Simulation summary

With PBEsol, we obtain for the (100) surface of In8Sn3 in C2/m (5.1 Å film) a density of states within about 0.2 eV of the Fermi level of 0.546 states/eV per atom.

With AM05, we obtain for monoclinic HfMo2O8 in C2/c a calculated band gap of 2.9 eV.

With r2SCAN, we obtain for Ni4Ag3 in I4/mmm a lattice constant a of 2.722 Å, a lattice constant c of 25.38 Å, a density of 9.863 g/cm³, a mean distance to the nearest neighbour of 2.520 Å and a mean distance from Ag to its 12 nearest neighbours of 2.771 Å.

Calculations on Pt incorporated on the Rh sublattice in Zr6RhSn in Pm-3 (site fraction 1/4) with r2SCAN+SOC yield a substitution energy of -1.2 eV.

Calculations on the (100) surface of SrCu2SiS4 in I-42m (12.3 Å film) with PBEsol yield an electron affinity of 3.3 eV.

Calculations on a (100)-oriented surface of CoCrAs2 in Pmn2_1 (slab thickness = 3.5 Å) with r2SCAN yield a mean distance to the nearest neighbour of 2.417 Å, a distance between the film's outermost nuclei of 2.579 Å and a shortest distance between two atoms of 2.417 Å.

Calculations on a 2D sheet of NbWS3Se with r2SCAN+SOC (remark: doubtful) yield a work function of 6.0 eV.

Calculations on Si substituting for As in Hf4Bi2SbAs in P-3m1 (1 in 4) with PBEsol yield a density of states within about 0.4 eV of the Fermi level of 0.351 states/eV per atom.